Simulation summary

KSn<sub>2</sub> (space group P6<sub>3</sub>/mmc, No. 194), 119Sn Mössbauer effect; r²SCAN; mean IS (vs. CaSnO<sub>3</sub> or SnO<sub>2</sub>) 2.55 mm/s
RbC<sub>2</sub>O<sub>2</sub> (space group C2/m, No. 12); r²SCAN; m<sub>e</sub>* (DOS) 6.2 m0; N<sub>C</sub> (300 K) 3.8e+20 per cm³; energy offset of the second conduction band from the first 0.01 eV; effective mass of holes 4.7 m0; hole DOS mass m<sub>dh</sub> 11 m0; effective DOS N<sub>v</sub> (T = 300 K) 8.6e+20 per cm³
Ra<sub>2</sub>AlH<sub>7</sub> (space group C2/c, No. 15); r²SCAN; ΔE<sub>f</sub> -0.48 eV/atom
LaMgSi (space group I4/mmm); r²SCAN; ρ × λ (worst axis) 46.5 ×10⁻¹⁶ Ω m²
Tl5IBr4 (space group I4/mmm); r2SCAN+rVV10; energy separation between the two highest valence bands 0.52 eV
Ba<sub>2</sub>ZnTeS<sub>5</sub> (space group Cmc2<sub>1</sub>, No. 36); r2SCAN+rVV10; dE_g/dP 10.8 meV/GPa; calculated band-gap deformation potential dE_g/d ln V -0.53 eV; calculated volume deformation potential of the minimum direct band gap -0.36 eV; bulk modulus 48.8 GPa
Sc<sub>4</sub>SbP<sub>2</sub> (space group Cmcm, No. 63); r²SCAN; free-carrier plasma frequency 2.21 eV; Fermi-surface rms average of v<sub>F</sub> 2.50 ×10⁵ m/s; ρ<sub>0</sub> × λ 27.2 ×10⁻¹⁶ Ω m²; lowest Drude plasma frequency 1.26 eV; Drude plasma energy (maximum over directions) 2.66 eV; ρλ along the most favorable axis 18.8 ×10⁻¹⁶ Ω m²
Ca<sub>3</sub>Rh<sub>4</sub>Si<sub>4</sub> (space group I-43m, No. 217); r²SCAN; number of electrons in occupied 4d states per Rh atom 8.5; centroid of the occupied Rh 4d PDOS (E<sub>F</sub> = 0) -3.23 eV; number of electrons in occupied 3p states per Si atom 3.0; centroid of the occupied Si 3p PDOS (E<sub>F</sub> = 0) -3.37 eV
NaHgMnCl<sub>5</sub> (space group C2/c, No. 15); r2SCAN+U+rVV10; magnetic moment 0.00 μB/atom
Rb2UO2Cl4 (space group C2/m); r2SCAN+rVV10; m<sub>e</sub>* (DOS) 38 m0; N<sub>C</sub> (300 K) 5.8e+21 per cm³; energy offset of the second conduction band from the first 0.11 eV; effective mass of holes 3.8 m0; hole DOS mass m<sub>dh</sub> 8.8 m0; effective DOS N<sub>v</sub> (T = 300 K) 6.6e+20 per cm³
VCrNiIr (space group Pmmm); r²SCAN; ε′(633 nm) 7.4; imaginary part of the dielectric constant at a wavelength of 633 nm 43
Hf<sub>2</sub>WIn (space group P4/mmm, No. 123); r²SCAN; volume-specific absorption cross-section σ<sub>abs</sub>/V of a small sphere in H₂O (400–700 nm) 8.9 μm²/μm³; volume-specific absorption cross-section σ<sub>abs</sub>/V of a small sphere in H₂O (700–1350 nm) 4.6 μm²/μm³
Co2FeSnO6 (space group R3); r2SCAN+U; average Bader volume of Co 8.2 Å^3; average Bader volume of Fe 7.7 Å^3; average Bader volume of Sn 10.2 Å^3; average Bader volume of O 11.5 Å^3
FePt<sub>5</sub> (space group C2/m, No. 12); r²SCAN; bulk modulus 251 GPa
Ba2MgNbO6 (space group Fm-3m); r²SCAN; average QTAIM charge of Ba 1.59 e; average QTAIM charge of Mg 1.76 e; average QTAIM charge of Nb 2.82 e; average QTAIM charge of O -1.29 e
Sc<sub>4</sub>Pd<sub>2</sub>CuAu (space group R-3m, No. 166); r²SCAN; average Bader volume of Sc 11.1 Å^3; average Bader volume of Pd 25.7 Å^3; average Bader volume of Cu 21.2 Å^3; average Bader volume of Au 27.6 Å^3